Computed values

Calculations on SiH2I2 adsorbed on Si-terminated tetragonal WSi2(112) with RPBE//rev-vdW-DF2 (remark: the same calculation in rev-vdW-DF2 missed its lab check) yield an adsorption energy (negative if bound) of 0.18 eV and a formation energy (against HI(g), SiH4(g) and H2(g)) of -1.04 eV.
Calculations on the gas-phase dissociation IrMeCl3⁺ → IrCl3⁺ + CH3 with ωB97M-V//ωB97X-D3(BJ) (remark: not checked against measurements; a ground state's spin is unsure) yield a dissociation energy at 0 K of 2.86 eV.
Calculations on dimethylbis(methylcyclopentadienyl)hafnium adsorbed on a full inhibitor layer of (dimethylamino)trimethylsilane (bound by SiMe3(NMe2) + H* → SiC3H9* + C2H7N; 2.8 per nm²), less one molecule per cell, on a-SiO2 with a surface OH coverage of 4.1 per nm² (1.45 nm² of surface per supercell) with r2SCAN+rVV10 (remark: not checked against measurements; one patch of a glass that a learned potential made; the slab has a lower form) yield a molecular adsorption energy (negative if bound) of -0.83 eV.
Calculations on gaseous RuF(CO)3 (name: tricarbonylfluororuthenium) with r2SCAN-D4//ωB97X-D3(BJ) (remark: not checked against measurements) yield a vertical ionization energy of 9.30 eV, an adiabatic ionization energy of 8.05 eV, a vertical electron affinity of 2.37 eV, an adiabatic electron affinity of 2.86 eV and an anion vertical detachment energy of 3.53 eV.
With r2SCAN+rVV10, we obtain for single Sn atom on freestanding pristine monolayer MoS2 in the 1H phase (where the adatom comes to rest) (remark: this method missed its lab check) a distance from the sheet's mid-plane of 4.07 Å.
With r2SCAN+rVV10, we obtain for the reaction Hf-O + H2O → Hf-OH + H-O of one molecule with one Hf-O bond in non-crystalline HfSiO4 (at one 1.98 Å bond picked as typical, with the attacked Hf bonded to 6 O, and the leaving O to 1 Si and 1 Hf at an angle of 134° to the bond, before the molecule comes) (remark: a learned potential made the glass) a Bader charge of the attacked Hf of 2.70 e and a Bader charge of the leaving O of -1.49 e.
Calculations on the surface reaction SiH2N(C(CH3)(NCH(CH3)2))(CH(CH3)2)(ads) → iPr-AMD(ads) + SiH2(ads) on δ-Ni2Si(100) with Ni termination (lattice parameters b < a < c) (iPr-amd: N,N'-diisopropylacetamidinate) with harmonic transition-state theory on r2SCAN+rVV10//rev-vdW-DF2 (remark: the same calculation in rev-vdW-DF2 missed its lab check on barriers) yield a log10 of the forward rate constant in s⁻¹ (200 °C) of 5.7, a log10 of the forward rate constant in s⁻¹ (300 °C) of 6.9, a log10 of the forward rate constant in s⁻¹ (400 °C) of 7.7 and a log10 of the backward rate constant in s⁻¹ (300 °C, per site at unit coverages) of 8.1.
With r²SCAN, we obtain for a Ga atom (bonded to 5 O; 3.98 Å from the defect) at interstitial H (charge -1; as H on metal; nearest metals Zn at 1.8 Å, In at 1.8 Å, Ga at 2.6 Å, Zn at 2.9 Å and Zn at 3.0 Å) in amorphous In-Ga-Zn oxide (In:Ga:Zn = 1:3:2) (remark: such values missed their lab check; a learned potential made the glass; usually not the lowest form at this charge) a quadrupole coupling C_Q of ⁷¹Ga of -14.7 MHz and a field-gradient asymmetry η of 0.11.
Calculations on a surface Co atom (bonded to 7 Si, and to Si of the adsorbate; 0.6 Å below the adsorbate-free surface's top heavy atom) beside intact adsorbed SiH2 on CoSi2(111) (bare, Si-Co-Si termination) (coverage = 0.91/nm2) with r2SCAN+rVV10 yield a shortest bond length Co-Si of 2.26 Å, a longest bond length Co-Si of 2.37 Å and a bond length Co-Si (to the adsorbate) of 2.26 Å.
Calculations on the reaction 38/3 CuAl2(s) + Cu(P(CH3)3)Cp(g) → 8/3 Al4C3(s) + 41/3 CuAl(s) + AlP(s) + 7 H2(g) with r2SCAN+rVV10//rev-vdW-DF2 (remark: this method missed its lab check, putting depositions too far uphill) yield an electronic reaction energy of -5.61 eV, a reaction free energy with each gas at 1 bar (200 °C) of -9.37 eV, a reaction free energy with each gas at 1 bar (300 °C) of -9.83 eV and a reaction free energy with each gas at 1 bar (400 °C) of -10.30 eV.
With PBEsol on HSE06 geometries, we obtain for C on O's site next to interstitial H in beta-Ga2O3 in C2/m (charge 0, spin 1/2, on the O site with 3 Ga at a mean 1.91 Å, about Cs symmetry, nucleus: C with 1 H at 1.08 Å and 3 Ga at 1.91 to 2.09 Å, part of the defect and with the most spin) (remark: this charge is never the stable one) an isotropic ¹³C hyperfine coupling a of 42.8 MHz, an axial ¹³C hyperfine coupling b (A∥ = a + 2b) of 54.0 MHz and a net spin on the atom (in its Voronoi cell) of 0.553 electrons.
With r²SCAN, we obtain for V_O in amorphous In-Ga-Zn-O (In:Ga:Zn = 3:1:2 at. ratio) (N = 168 atoms, sample 7) (remark: a learned potential made the glass; not checked against measurements) a long-range migration barrier from the deepest site (charge +2) of 1.52 eV.
With DD-PBE0 on HSE06 geometries, we obtain for a Hf vacancy defect (Vac_Hf) in orthorhombic HfO2 in Pca21 (charge -3, spin 1/2, about C1 symmetry, nucleus: Hf with 7 O at 2.00 to 2.31 Å, 4.15 Å from the atom with the most spin) (remark: this charge is never the stable one; the electron may be partly the host's own; the isotropic part lacks core polarization) an isotropic ¹⁷⁷Hf hyperfine coupling a of 17.6 MHz and an axial ¹⁷⁷Hf hyperfine coupling b (A∥ = a + 2b) of 3.19 MHz.
Calculations on the vacancy-H pair (Vac_Ga–H_i) in AsGa (charge 0, spin 1, about Cs symmetry, nucleus: Ga with 4 As at 2.45 to 2.47 Å, 2.45 Å from the atom with the most spin, mean of 2 alike) with HSE06 (remark: the ground state is unsure) yield a net spin on the atom (in its Voronoi cell) of 0.019 electrons, a net s spin on the atom (in its PAW sphere) of -0.003 electrons, a net p spin on the atom (in its PAW sphere) of 0.009 electrons and a net d spin on the atom (in its PAW sphere) of 0.009 electrons.
Calculations on cleavage along the (100) plane of cubic MgO in Fm-3m (cleaved between atomic layers 2.10 Å apart, each surface terminated by both Mg and O) with r²SCAN yield a rigid separation energy (at a rigid opening of 1.05 Å) of 1.587 J/m², a rigid separation energy (at a rigid opening of 1.4 Å) of 1.863 J/m², a rigid separation energy (at a rigid opening of 1.9 Å) of 2.073 J/m², a rigid separation energy (at a rigid opening of 2.6 Å) of 2.193 J/m², a rigid separation energy (at a rigid opening of 3.6 Å) of 2.240 J/m² and a rigid separation energy (rigidly separated, far apart) of 2.250 J/m².
Calculations on the process e⁻ + NbO(NH2) → NbO + NH2⁻ (dissociative attachment, gas phase) with ωB97M-V//ωB97X-D3(BJ) (remark: not checked against measurements) yield a thermochemical threshold energy at 0 K of 3.00 eV.
Calculations on the first intermediate in the aqueous cleavage of the Si-Si bond of SiH2-SiH2 in the ring SiH2(SiH2)4 (a cluster model of amorphous silicon) by F⁻ (3 further explicit waters, etchant at 1 mol/L, associative path; at this point: adduct) with B3LYP-D4/C-PCM yield a Si-Si distance (bond to the leaving group) of 2.349 Å, a Si-F distance (new bond) of 1.993 Å and an angle between the new bond and the bond to the leaving group of 90 degrees.
Calculations on the Langmuir–Hinshelwood step MoCl5* + B* → MoCl4* + BCl* on the (110) surface of Mo precovered with 23.2 B per nm² (slab area 1.12 × 10⁻¹⁴ cm² per cell) with harmonic transition-state theory on optB88-vdW//rev-vdW-DF2 (remark: the same calculation in rev-vdW-DF2 missed its lab check on clean surfaces' barriers; the barrier may be too low, as DFT didn't follow the whole path; DFT didn't follow the whole path) yield a log10 of the forward rate constant in s⁻¹ (200 °C, per site at unit coverages) of 8.6, a log10 of the forward rate constant in s⁻¹ (300 °C, per site at unit coverages) of 9.3 and a log10 of the forward rate constant in s⁻¹ (400 °C, per site at unit coverages) of 9.8.
With HSE06, we obtain for a P-on-Si substitution (P_Si) in β-N4Si3 in P63/m (most stable configuration of each charge state) (remark: not checked against measurements) a lowest principal value of the elastic dipole (positive if it expands the crystal) (charge -1, Fermi level at the valence band top) of -5.2 eV, a middle principal value of the elastic dipole (positive if it expands the crystal) (charge -1, Fermi level at the valence band top) of 3.7 eV and a highest principal value of the elastic dipole (positive if it expands the crystal) (charge -1, Fermi level at the valence band top) of 10.3 eV.
Calculations on the gas-phase reaction PtO → Pt + O with ωB97M(2)//PBE0-D3(BJ) (remark: not checked against measurements; spin-orbit coupling is treated only roughly; a ground state's spin is unsure) yield a reaction enthalpy at 298 K of 359.7 kJ/mol.
With optB88-vdW//rev-vdW-DF2, we obtain for cubic RhZn in Pm-3m (remark: not checked against measurements) a harmonic free energy of formation at 200 °C of -0.360 eV/atom, a harmonic free energy of formation at 300 °C of -0.356 eV/atom and a harmonic free energy of formation at 400 °C of -0.352 eV/atom.
With r²SCAN, we obtain for an O atom (neighbours Ga at 1.83 Å (which has 4 O), In at 2.09 Å (5 O), In at 2.23 Å (6 O); 2.51 Å from the defect) at an O vacancy holding two H (charge +1; as H2; the missing O was bonded to 4 Ga; nearest metals Ga at 1.9 Å, Ga at 2.2 Å, Ga at 2.3 Å, Ga at 2.3 Å and Ga at 3.3 Å) in a-In-Ga-O (cation ratio In:Ga = 1:2) (remark: a learned potential made the glass; this form is never the stable one in HSE06) a net s spin on the atom (in its PAW sphere) of 0.006 electrons and a net p spin on the atom (in its PAW sphere) of 0.043 electrons.
With r²SCAN, we obtain for an Y-on-In substitution (Y_In) in monoclinic Al7InN8 in Cm (ordered alloy) a unpaired electrons (charge +1) of 1 and a unpaired electrons (charge 0) of 0.0.
Calculations on C2H6 on Si-terminated Mo5Si3(110) with rev-vdW-DF2 (remark: this method missed its lab check) yield an adsorption energy (negative if bound) of -0.24 eV and a formation energy (against CH4(g) and H2(g)) of 0.47 eV.